Computed values

Within HSE06 + SOC, an AlGaSb (68.75% Al)/In$_{0.125}$Al$_{0.6875}$Ga$_{0.1875}$Sb heterostructure (substrate: GaSb(001)) is found to have an electron barrier from the first layer into the second of -0.027 eV, a hole barrier from the first layer into the second of -0.043 eV, a computed first layer's gap of 1.335 eV and a computed second layer's gap of 1.266 eV.

a CdMgSe (87.5% Cd)/InAs heterostructure (substrate: InAs(110)) was studied in HSE06 + SOC (remark: this method failed a lab check: barrier for electrons), where its electron barrier from the first layer into the second equals -0.428 eV.

Within HSE06 + SOC, an Al$_{0.9375}$Ga$_{0.0625}$P$_{0.75}$Sb$_{0.25}$/GaAsSb (12.5% Sb) heterostructure (substrate: GaAs(110)) is found to have an electron barrier from the first layer into the second of 0.103 eV, a hole barrier from the first layer into the second of -0.567 eV, a computed first layer's gap of 1.537 eV and a computed second layer's gap of 1.073 eV.

a β-Al1.25In0.25Ga0.5O3/β-(Al0.25Ga0.75)2O3 heterostructure (substrate: β-(Al0.25Ga0.75)2O3(001)) was studied in a dielectric-dependent hybrid + SOC, where its electron barrier from the first layer into the second equals -0.274 eV, its computed first layer's gap equals 5.998 eV and its computed second layer's gap equals 5.547 eV.

a MgSSe (6.25% Se)/SiGe (90.625% Ge) heterostructure (substrate: GaAs(110)) was studied in HSE06 + SOC (remark: this method failed a lab check: barrier for electrons), where its electron barrier from the first layer into the second equals -0.440 eV.

Within HSE06 + SOC, a SiGe (25% Ge)/SiGe (6.25% Ge) heterostructure (substrate: Si(001)) is found to have an electron barrier from the first layer into the second of -0.061 eV, a hole barrier from the first layer into the second of 0.199 eV, a computed first layer's gap of 0.935 eV and a computed second layer's gap of 1.073 eV.

KNbO3/Ba0.5Pb0.5TiO3 on GdScO3(001) was studied in a dielectric-dependent hybrid + SOC (remark: this method failed a lab check: barrier for electrons), where its electron barrier from the first layer into the second equals 0.383 eV.

Within a dielectric-dependent hybrid + SOC, a β-Al$_{0.5}$In$_{0.25}$Ga$_{1.25}$O$_3$/β-(Al$_{0.375}$Ga$_{0.625}$)$_2$O$_3$ heterostructure (substrate: β-Al$_{0.5}$In$_{0.25}$Ga$_{1.25}$O$_3$(001)) is found to have an electron barrier from the first layer into the second of 0.418 eV, a computed first layer's gap of 5.105 eV and a computed second layer's gap of 5.611 eV.